First-principles data

Crystal & System & Functional & Remark & Result \\
\hline
initially bare TiN(100), then modified (N replaced by 2 O: 1.4 per nm²) & recoil ejection of O from the surface, oxygen at the very top of the slab, attached through 1 O–Ti bond, recoiling perpendicularly outward, 0 K, 0.71 nm² cell & r²SCAN molecular dynamics & not checked against measurements & estimated kinetic energy remaining in the outward motion of O once free of the surface, given a recoil of 8.362 eV 0.22 eV; estimated kinetic energy remaining in the outward motion of O once free of the surface, given a recoil of 10.8 eV 2.90 eV \\
AlH3F adsorbed on W(110) & - & optB88-vdW//rev-vdW-DF2 & the same calculation in rev-vdW-DF2 missed its lab check & formation energy referenced to solid Al and gas-phase HF and H₂ -4.36 eV \\
α-cristobalite SiO₂(101) surface with 4.9 NH₂ groups per nm² & cell footprint 1.63 nm² & HSE06-D3(BJ)//r²SCAN+rVV10 & the slab has a lower form; the surface is metastable, as it has a lower form & HOMO level of the slab relative to vacuum -6.70 eV; slab CBM vs. vacuum -0.61 eV \\
amorphous HfO₂ with 6.7×10¹⁴ OH/cm² & trimethoxy(phenyl)silane adsorbed, cell footprint 1.19 nm² & transition-state theory on optB88-vdW//r²SCAN+rVV10 & not checked against measurements; includes a surface proton's move; one patch of a glass that a learned potential made & activation energy of non-dissociative desorption at 250 °C (Arrhenius) 1.56 eV; log10 of the rate constant for non-dissociative desorption in s⁻¹ at 150 °C 3.1; log10 of the rate constant for non-dissociative desorption in s⁻¹ at 250 °C 6.7; log10 of the rate constant for non-dissociative desorption in s⁻¹ at 350 °C 9.1; log10 of the rate constant for non-dissociative desorption in s⁻¹ at 450 °C 10.8 \\